- AlZr₃ [Pm3̄m]: r²SCAN bulk modulus B_0 102 GPa
- KTiO₂(OH)·H₂O(010) slab [P1]: r²SCAN specific surface energy 0.26 J/m²
- LiRhRuSn [F4̄3m]: r²SCAN+rVV10 shear elastic modulus 70 GPa, Young's modulus (Y) 184 GPa
- P₄₀Si₃Sr₂₁Zn₄₁ [P3]: LAK volume 21.2 Å3/atom
- Ca3Cu2ZnAs3 [P-62m]: HSE06 net spin moment 0.00 μ_B/atom
- Ge₃MoZr₄ [I4/mcm]: LDA mean energy for a set of vacant lattice sites 2.16 eV
- ordered Ge₀.₁₂₅Si₀.₈₇₅ [R3m]: r²SCAN calculated density 2.73 g/cm^3, crystal binding energy relative to isolated atoms 4.56 eV atom⁻¹
- BiRuS [Pc]: the study of doping limits (r²SCAN, against HSE06's band edges) n-type doping limit below the conduction band minimum 0.05 eV, p-type doping limit above the VBM -0.15 eV
- GeMg₆Te₈ [Imm2]: r²SCAN+rVV10 volume 33.5 Å3/atom
- Mg₂Nb₂O₇(010) slab [C2/m]: r²SCAN ionization energy 7.35 eV
- Li₂Mo₂O₈Zn [R3]: r²SCAN+U net spin moment 0.00 μ_B/atom
- Rb4CrSe4 [P42/nmc]: r²SCAN+rVV10 shear elastic modulus 7 GPa, Young's modulus (Y) 19 GPa
- HfN₃Y₂ [P3̄m1]: r²SCAN volume 13.4 Å3/atom
- FeGaIr₂ [Fm3̄m]: r²SCAN formation energy from the elements -0.35 eV atom⁻¹
- AlCo₃Ta₂ [R3̄m]: r²SCAN net spin moment 0.27 μ_B/atom
- BNO₃PtSr₄ [P4/nmm]: LDA volume 15.6 Å3/atom